compound & space group & system & theory & result \\
\hline
krauskopfite (BaSi2O4(OH)2·2H2O) & - & (001) facet, top layer H (out of O3H), then O (out of SiOH), H, SiH (out of SiOH), H, 3 O (out of O3H) and BaO & r2SCAN meta-GGA & Δz of surface H (positive away from the slab center) -1.00 Å \\
2H-CuInO2 & P63/mmc & (10-11) surface, ending in half a plane of In over O & r2SCAN meta-GGA & Δz of surface In (positive away from the slab center) -0.20 Å \\
Ag6SiF12(10-11) surface & R-3 & top layer F, then Ag, F and Ag & r2SCAN meta-GGA & Δz of surface F (positive away from the slab center) -0.09 Å \\
La3AlCrS7(001) surface & P2_1 & top layer S, then S and La & r2SCAN meta-GGA & Δz of surface S (positive away from the slab center) -0.18 Å \\
SrRu2Ge2(101) surface & I4/mmm & top layer Ge, then Ru & r2SCAN meta-GGA & Δz of surface Ge (positive away from the slab center) -0.01 Å \\
Ti2C(100) surface & Fd-3m & top layer Ti2C, then Ti2C & r2SCAN meta-GGA & Δz of surface C (positive away from the slab center) 0.07 Å \\
stannite Cu2HgSiTe4(001) surface & - & top layer a half layer of Cu, then 2 Te & r2SCAN+rVV10 & Δz of surface Cu (positive away from the slab center) -1.26 Å \\
double perovskite Sr2InNbO6(10-1) surface & P2_1/c & top layer O, then O and O & r2SCAN meta-GGA & Δz of surface O (positive away from the slab center) -0.29 Å \\
Gd3CI3(001) surface & P2_1/m & top layer 2 I, then Gd & r2SCAN+rVV10 & Δz of surface I (positive away from the slab center) 0.05 Å \\
Ir3B2(011) surface & Imma & top layer a half layer of Ir, then IrB & r2SCAN meta-GGA & Δz of surface Ir (positive away from the slab center) -0.35 Å \\
SnO(SO4) & C2/c & (010) facet, top layer 2 O, then S, 2 O, O and 2 Sn & r2SCAN meta-GGA & Δz of surface O (positive away from the slab center) -0.13 Å \\
ZrVGe(103) surface & I4/mmm & top layer a half layer of V, then Ge & r2SCAN meta-GGA & Δz of surface V (positive away from the slab center) -0.11 Å \\
BaNb2O6(001) surface & Pmma & top layer 2 O, then Nb2O2 & r2SCAN meta-GGA & Δz of surface O (positive away from the slab center) 0.13 Å \\
AlB2-type MnB2 & P6/mmm & (0001) surface, ending in half a plane of Mn over 2 B & r2SCAN meta-GGA & Δz of surface Mn (positive away from the slab center) -0.28 Å \\
TbAl2Si2(0001) surface & P-3m1 & top layer Al, then Si & r2SCAN meta-GGA & Δz of surface Al (positive away from the slab center) -0.13 Å \\
orthorhombic Y2W3O12(100) surface & - & top layer O, then O and WO & r2SCAN meta-GGA & Δz of surface O (positive away from the slab center) -0.16 Å \\
DyFe2SiC(112) surface & Cmcm & top layer Fe, then Si & r2SCAN meta-GGA & Δz of surface Fe (positive away from the slab center) -0.14 Å \\
Sc5Co4Ni(110) surface & P4/mmm & top layer Sc5Co4Ni, then Sc5Co4Ni & r2SCAN meta-GGA & Δz of surface Sc (positive away from the slab center) -0.01 Å; Δz of surface Co (positive away from the slab center) -0.14 Å; Δz of surface Ni (positive away from the slab center) -0.23 Å \\
fcc Sm(110) surface & - & top layer a half layer of Sm, then Sm & r2SCAN meta-GGA & Δz of surface Sm (positive away from the slab center) -0.36 Å \\
Ni2B(211) surface & I4/mcm & top layer B, then Ni & r2SCAN meta-GGA & Δz of surface B (positive away from the slab center) -0.21 Å \\
Y2CSe(10-14) surface & R-3m & top layer Y, then CSe & r2SCAN meta-GGA & Δz of surface Y (positive away from the slab center) -0.15 Å \\
Sr3Cu2Zn2As4(0001) surface & P-3m1 & top layer Zn, then As & r2SCAN meta-GGA & Δz of surface Zn (positive away from the slab center) -0.23 Å \\
Ag6MnF12(0001) surface & R-3 & top layer 3 F, then 3 F and 3 Ag & r2SCAN meta-GGA & Δz of surface F (positive away from the slab center) -0.12 Å \\
PrAl3(BO3)4(10-2) surface & C2/c & top layer O (out of 3 O), then a half layer of B4O6, 2 O (out of 3 O) and PrAl3 & r2SCAN meta-GGA & Δz of surface O (positive away from the slab center) 0.01 Å \\
ordered Mg0.5Cd0.5S(001) surface & P-4m2 & top layer a half layer of Cd, then S & r2SCAN meta-GGA & Δz of surface Cd (positive away from the slab center) -1.16 Å \\
Sc5SbS4 & Immm & (010) surface, ending in Sc5SbS4 over Sc5SbS4 & r2SCAN meta-GGA & Δz of surface Sb (positive away from the slab center) 0.38 Å \\
LaInF6(210) surface & Fm-3m & top layer F, then F, F, LaInF2 and F & r2SCAN meta-GGA & Δz of surface F (positive away from the slab center) 0.07 Å \\
CuZn(OH)3Cl & P21/m & (010) surface, ending in half a plane of H over half a plane of O, half a plane of Cu, half a plane of O, half a plane of H and ZnOHCl & r2SCAN+rVV10 & Δz of surface H (positive away from the slab center) -0.07 Å \\
2H-AgInO2(21-30) surface & - & top layer AgO2, then 2 In & r2SCAN meta-GGA & Δz of surface Ag (positive away from the slab center) -0.22 Å; Δz of surface O (positive away from the slab center) 0.01 Å \\
SrRh2O4(001) surface & Pmmn & top layer a half layer of O, then a half layer of Rh, Sr, a half layer of O and 4 O & r2SCAN meta-GGA & Δz of surface O (positive away from the slab center) -0.15 Å \\
KCuZrSe3(010) surface & Cmcm & top layer a half layer of K, then 2 Se & r2SCAN meta-GGA & Δz of surface K (positive away from the slab center) -0.41 Å \\
YWN3(110) surface & C2/c & top layer a half layer of N, then Y & r2SCAN meta-GGA & Δz of surface N (positive away from the slab center) -0.12 Å \\